First-principles data

When AuI₃La₄O₄ [#38] is calculated with r²SCAN+rVV10, the average volume per atom is 24 Å3/atom.
When a Zn vacancy in BaO₂Se₂SrZn₂ [#156] (site 1c at 2/3 1/3 0.77, in the growth that favours it most) is calculated with r²SCAN with HSE06 band edges, the formation energy (E_F = E_g/2) is 1.80 eV.
We ran DFT (r2SCAN) on a neutral Cu vacancy in Nb5Cu4Si4 [I4/m] (Cu-rich) and found that its E_form is 1.3 eV.
When a (101)-oriented surface of silver cadmium gallium selenide (AgCd₂GaSe₄) [#121] (top layer half a plane of Ag, then Se) is calculated with r²SCAN+rVV10, the theoretical surface band gap is 0.88 eV.
When Cl hopping between interstitial positions in bulk 2H-moly disulfide (singly positive) is calculated with RPA+ on r²SCAN's orbitals (remark: In this method r2SCAN's two structures are level within 0.03 eV, so they probably aren't its own minimum and saddle, and its own barrier may be higher; this method missed its lab check), the (0 0 1) in-plane migration barrier is 0.00 eV.
We ran DFT (r2SCAN) on a (101)-oriented surface of sodium acid fluoride [#58] (top layer F, then NaH) and found that its outward displacement of the outermost F atoms relative to the slab centre is -0.11 Å.
When the (100) surface of BaMg4Si3 [P4/mmm] (ending in Mg2Si2 over BaMg2Si) is calculated with DFT (r2SCAN), the workfunction is 4.1 eV.
When the (110) surface of CdGeAsP [Cc] (ending in half a plane of Cd over As and, on the other side, ending in half a plane of Cd over As and Ge) is calculated with DFT (r2SCAN), the avg. surface energy γ_s is 0.78 J m-2 and the average isotropic surface stress (positive = tensile) is 0.7 N/m.
We ran r²SCAN+rVV10 with HSE06 band edges on a F-for-Se substitution in potassium copper niobium selenide (KCu₂NbSe₄) [#40] (site 4b at 0.25 0.29 0.49) and found that its luminescence band width at 300 K for capture of a hole by the defect with charge 0 is 0.37 eV.
When interstitial N paired with an In-for-Ga substitution in wurtzite gallium mononitride [#186] is calculated with DFT (r2SCAN) (remark: In_Ga–N_i(-1) is lower with its parts further apart), the charge-state transition level (0/-) referenced to the VBM is 2.11 eV.
We ran DFT (r2SCAN) on the (10-10) surface of MgAu2Ga [P63/mmc] (ending in 2 Ga over MgAu2) and found that its workfunction is 4.3 eV.
When a F-for-S substitution in H₁₀N₆P₂S [#14] (in equilibrium with the phases into which the crystal would decompose) is calculated with r²SCAN+rVV10 with HSE06 band edges, the formation energy (E_F = E_g/2) is 1.63 eV.
We ran hybrid DFT (HSE06) on Cl₂ITi [#2] and found that its theoretical monolayer band gap is 2.55 eV.
We ran hybrid DFT (HSE06) on an In vacancy in indium gallium zinc oxide [#10] (an ordered alloy) (remark: shallow levels aren't counted) and found that its most negative stable charge state is -3 e.
When a (112̄0)-oriented surface of magnesium zinc telluride (MgZnTe₂) [#160] (top layer MgZnTe₂, then MgZnTe₂, from the bulk band edges) is calculated with hybrid DFT (HSE06), the valence band maximum below the vacuum level is 5.9 eV.
When the (010) surface of Ca2CoWO6 [P21/c] (ending in O over O) is calculated with r²SCAN+U, the local magnetic moment of the topmost Co atoms is 2.47 Bohr magnetons.